{"formula": "GaN(0001), with NH2 on three in four of the top Ga atoms and NH3 on the rest, after adsorbing 5.7 HCl per nm²", "case": "removal of one surface atom as NH3(g), 1.05 nm² cell", "xc": "r²SCAN+rVV10", "remark": "not checked against measurements; a rebuilt layer, which a real surface needn't reach; an upper bound; the polar slab has an unscreened field", "energy cost of removal at the easiest site found, with any ligands abstracted from the surface [eV]": 2.02}
{"formula": "Cl adsorbed on clean Ge(100)-p(2×2) with tilted dimers, 7.8 atoms/nm²", "case": "removal of one surface atom as GeCl3(g), 1.28 nm^2 surface supercell", "xc": "RPBE//r²SCAN+rVV10", "remark": "not checked against measurements; a rebuilt layer, which a real surface needn't reach; an upper bound", "energy cost of removal at the easiest site found, with any ligands abstracted from the surface [eV]": 0.97}
{"formula": "(0001) face of β-Si3N4 (6.0 NH2 + 6.0 NH per nm²) after adsorption of 5.3 HF per nm²", "case": "removal of one surface atom as NH3(g), 1.50 nm^2 surface supercell", "xc": "r²SCAN+rVV10", "remark": "not checked against measurements; an upper bound", "energy cost of removal at the easiest site found, with any ligands abstracted from the surface [eV]": 0.46}
{"formula": "reconstructed alpha-cristobalite SiO2(101) slab with NH2, 2.5 HF per nm² adsorbed", "case": "removal of one surface atom as H2O(g), 1.63 nm^2 surface supercell", "xc": "HSE06//r²SCAN+rVV10", "remark": "not checked against measurements; an upper bound; the surface is metastable, as it has a lower form", "energy cost of removal at the easiest site found, with any ligands abstracted from the surface [eV]": 5.14}
{"formula": "initially bare ZrN(100), after adsorbing 7.2 Cl per nm²", "case": "removal of one surface atom as ZrCl(g), 0.84 nm² cell", "xc": "r²SCAN+rVV10", "remark": "not checked against measurements; an upper bound", "energy cost of removal at the easiest site found, with any ligands abstracted from the surface [eV]": 7.91}
{"formula": "H adsorbed on clean Nb(110), coverage 1.1 nm⁻²", "case": "removal of one surface atom as Nb(g), 0.92 nm^2 surface supercell", "xc": "rev-vdW-DF2//r²SCAN+rVV10", "remark": "not checked against measurements; an upper bound", "energy cost of removal at the easiest site found, with any ligands abstracted from the surface [eV]": 8.85}
{"formula": "rutile GeO2(110) pre-fluorinated to 5.6 terminal and 5.6 bridging F per nm², with 7.5 HF per nm² subsequently adsorbed", "case": "removal of one surface atom as H2O(g), 1.07 nm^2 surface supercell", "xc": "r²SCAN+rVV10", "remark": "not checked against measurements; a rebuilt layer, which a real surface needn't reach; an upper bound; sensitive to the slab's thickness", "energy cost of removal at the easiest site found, with any ligands abstracted from the surface [eV]": 1.81}
{"formula": "TiO2-terminated tetragonal SrTiO3 (001), bare before modification, with 7.4 O/nm² substituted by 2 F each", "case": "removal of one surface atom as TiF4(g), 1.21 nm^2 surface supercell", "xc": "r²SCAN+rVV10", "remark": "not checked against measurements; a rebuilt layer, which a real surface needn't reach; an upper bound; the slab may be too thin", "energy cost of removal at the easiest site found, with any ligands abstracted from the surface [eV]": 5.60}